Calculated properties

IrNi2Mg8 (C2/m, #12) was studied in r²SCAN, where its plasma frequency equals 4.52 eV, its rms Fermi velocity equals 6.10 ×10⁵ m/s, its resistivity times mean free path equals 15.4 ×10⁻¹⁶ Ω m², its lowest plasma frequency equals 3.95 eV, its highest plasma frequency equals 4.79 eV and its resistivity times mean free path along best axis equals 13.7 ×10⁻¹⁶ Ω m².
Cr7NiO12 (R3c, #161) was studied in r²SCAN+U, where its plasma frequency equals 0.46 eV, its rms Fermi velocity equals 0.53 ×10⁵ m/s, its resistivity times mean free path equals 135 ×10⁻¹⁶ Ω m², its lowest plasma frequency equals 0.44 eV, its highest plasma frequency equals 0.50 eV and its resistivity times mean free path along best axis equals 116 ×10⁻¹⁶ Ω m².
GaPd3Mg3 (R-3m, #166) was studied in r²SCAN, where its plasma frequency equals 5.66 eV, its rms Fermi velocity equals 7.13 ×10⁵ m/s, its resistivity times mean free path equals 12.3 ×10⁻¹⁶ Ω m², its lowest plasma frequency equals 5.63 eV, its highest plasma frequency equals 5.73 eV and its resistivity times mean free path along best axis equals 12.3 ×10⁻¹⁶ Ω m².
Within r²SCAN, RhIn3 (P42/mnm) is found to have a plasma frequency of 2.61 eV, a rms Fermi velocity of 5.57 ×10⁵ m/s, a resistivity times mean free path of 41.1 ×10⁻¹⁶ Ω m², a lowest plasma frequency of 2.44 eV, a highest plasma frequency of 2.92 eV and a resistivity times mean free path along best axis of 32.6 ×10⁻¹⁶ Ω m².
NbTiCP (P-6m2, #187) was studied in r²SCAN, where its plasma frequency equals 2.39 eV, its rms Fermi velocity equals 3.51 ×10⁵ m/s, its resistivity times mean free path equals 33.9 ×10⁻¹⁶ Ω m², its lowest plasma frequency equals 2.08 eV, its highest plasma frequency equals 2.52 eV and its resistivity times mean free path along best axis equals 29.5 ×10⁻¹⁶ Ω m².
Ti2Y2LiO5S2 (Immm, #71) was studied in r²SCAN, where its plasma frequency equals 1.95 eV, its rms Fermi velocity equals 3.82 ×10⁵ m/s, its resistivity times mean free path equals 50.8 ×10⁻¹⁶ Ω m², its lowest plasma frequency equals 0.28 eV, its highest plasma frequency equals 2.83 eV and its resistivity times mean free path along best axis equals 24.8 ×10⁻¹⁶ Ω m².
Within r²SCAN, Ir5RuLa8 (I-4, #82) is found to have a plasma frequency of 1.91 eV, a rms Fermi velocity of 2.39 ×10⁵ m/s, a resistivity times mean free path of 36.7 ×10⁻¹⁶ Ω m², a lowest plasma frequency of 1.79 eV, a highest plasma frequency of 1.96 eV and a resistivity times mean free path along best axis of 34.9 ×10⁻¹⁶ Ω m².
Within r²SCAN, NbMgGe (P4/nmm, #129) is found to have a plasma frequency of 4.01 eV, a rms Fermi velocity of 5.69 ×10⁵ m/s, a resistivity times mean free path of 19.0 ×10⁻¹⁶ Ω m², a lowest plasma frequency of 1.73 eV, a highest plasma frequency of 4.76 eV and a resistivity times mean free path along best axis of 13.9 ×10⁻¹⁶ Ω m².
Within r²SCAN, IrCaAs (I41md, #109) is found to have a plasma frequency of 3.02 eV, a rms Fermi velocity of 3.80 ×10⁵ m/s, a resistivity times mean free path of 24.8 ×10⁻¹⁶ Ω m², a lowest plasma frequency of 2.71 eV, a highest plasma frequency of 3.16 eV and a resistivity times mean free path along best axis of 20.5 ×10⁻¹⁶ Ω m².
AgPdSbTe3 (Pnma) was studied in r²SCAN+rVV10, where its plasma frequency equals 1.51 eV, its rms Fermi velocity equals 3.78 ×10⁵ m/s, its resistivity times mean free path equals 90.4 ×10⁻¹⁶ Ω m², its lowest plasma frequency equals 1.12 eV, its highest plasma frequency equals 1.86 eV and its resistivity times mean free path along best axis equals 61.9 ×10⁻¹⁶ Ω m².
NbLaPO (P4/nmm, #129) was studied in r²SCAN, where its plasma frequency equals 3.18 eV, its rms Fermi velocity equals 4.02 ×10⁵ m/s, its resistivity times mean free path equals 24.1 ×10⁻¹⁶ Ω m², its lowest plasma frequency equals 0.60 eV, its highest plasma frequency equals 3.87 eV and its resistivity times mean free path along best axis equals 16.6 ×10⁻¹⁶ Ω m².
Hf2O (Pnnm, #58) was studied in r²SCAN, where its plasma frequency equals 3.16 eV, its rms Fermi velocity equals 4.94 ×10⁵ m/s, its resistivity times mean free path equals 25.5 ×10⁻¹⁶ Ω m², its lowest plasma frequency equals 2.47 eV, its highest plasma frequency equals 3.69 eV and its resistivity times mean free path along best axis equals 19.4 ×10⁻¹⁶ Ω m².
Within r²SCAN, InZn4Au3Ca2 (P-4m2, #115) is found to have a plasma frequency of 5.64 eV, a rms Fermi velocity of 7.45 ×10⁵ m/s, a resistivity times mean free path of 12.4 ×10⁻¹⁶ Ω m², a lowest plasma frequency of 3.77 eV, a highest plasma frequency of 6.37 eV and a resistivity times mean free path along best axis of 9.85 ×10⁻¹⁶ Ω m².
Pt2Au3Zn4 (C2/m) was studied in r²SCAN, where its plasma frequency equals 6.89 eV, its rms Fermi velocity equals 11.3 ×10⁵ m/s, its resistivity times mean free path equals 12.1 ×10⁻¹⁶ Ω m², its lowest plasma frequency equals 5.94 eV, its highest plasma frequency equals 7.74 eV and its resistivity times mean free path along best axis equals 9.83 ×10⁻¹⁶ Ω m².
GaSc4Te2Se (P2/m, #10) was studied in r²SCAN, where its plasma frequency equals 3.17 eV, its rms Fermi velocity equals 4.96 ×10⁵ m/s, its resistivity times mean free path equals 25.1 ×10⁻¹⁶ Ω m², its lowest plasma frequency equals 2.75 eV, its highest plasma frequency equals 3.45 eV and its resistivity times mean free path along best axis equals 21.4 ×10⁻¹⁶ Ω m².
TlK2SeS (P21/m, #11) was studied in r²SCAN+rVV10, where its plasma frequency equals 2.89 eV, its rms Fermi velocity equals 9.93 ×10⁵ m/s, its resistivity times mean free path equals 58.2 ×10⁻¹⁶ Ω m², its lowest plasma frequency equals 0.12 eV, its highest plasma frequency equals 5.00 eV and its resistivity times mean free path along best axis equals 19.5 ×10⁻¹⁶ Ω m².
Within r²SCAN, FeNb3 (Pm-3n, #223) is found to have a plasma frequency of 2.27 eV, a rms Fermi velocity of 2.02 ×10⁵ m/s and a resistivity times mean free path of 21.0 ×10⁻¹⁶ Ω m².
Within r²SCAN, Al2ZnCu6 (C2/c, #15) is found to have a plasma frequency of 7.33 eV, a rms Fermi velocity of 10.6 ×10⁵ m/s, a resistivity times mean free path of 9.98 ×10⁻¹⁶ Ω m², a lowest plasma frequency of 6.97 eV, a highest plasma frequency of 7.52 eV and a resistivity times mean free path along best axis of 9.36 ×10⁻¹⁶ Ω m².
Within r²SCAN, CrPd3S4 (P-43m, #215) is found to have a plasma frequency of 2.96 eV, a rms Fermi velocity of 3.37 ×10⁵ m/s and a resistivity times mean free path of 19.9 ×10⁻¹⁶ Ω m².
V3Nb2Si (P63/mmc, #194) was studied in r²SCAN, where its plasma frequency equals 3.58 eV, its rms Fermi velocity equals 3.01 ×10⁵ m/s, its resistivity times mean free path equals 12.5 ×10⁻¹⁶ Ω m², its lowest plasma frequency equals 3.22 eV, its highest plasma frequency equals 4.20 eV and its resistivity times mean free path along best axis equals 9.68 ×10⁻¹⁶ Ω m².
Within r²SCAN, Sn4RuMg (I4/mcm, #140) is found to have a plasma frequency of 2.48 eV, a rms Fermi velocity of 4.65 ×10⁵ m/s, a resistivity times mean free path of 44.3 ×10⁻¹⁶ Ω m², a lowest plasma frequency of 1.72 eV, a highest plasma frequency of 3.55 eV and a resistivity times mean free path along best axis of 24.3 ×10⁻¹⁶ Ω m².
Zn6Ni7Ge2 (Fd-3m, #227) was studied in r²SCAN, where its plasma frequency equals 3.21 eV, its rms Fermi velocity equals 3.35 ×10⁵ m/s and its resistivity times mean free path equals 17.7 ×10⁻¹⁶ Ω m².
Ni2ErP2 (I4/mmm, #139) was studied in r²SCAN, where its plasma frequency equals 4.22 eV, its rms Fermi velocity equals 5.64 ×10⁵ m/s, its resistivity times mean free path equals 16.1 ×10⁻¹⁶ Ω m², its lowest plasma frequency equals 4.03 eV, its highest plasma frequency equals 4.57 eV and its resistivity times mean free path along best axis equals 13.5 ×10⁻¹⁶ Ω m².
LaRhPdSb2 (P4/nmm) was studied in r²SCAN, where its plasma frequency equals 4.17 eV, its rms Fermi velocity equals 5.92 ×10⁵ m/s, its resistivity times mean free path equals 18.2 ×10⁻¹⁶ Ω m², its lowest plasma frequency equals 2.73 eV, its highest plasma frequency equals 4.72 eV and its resistivity times mean free path along best axis equals 14.4 ×10⁻¹⁶ Ω m².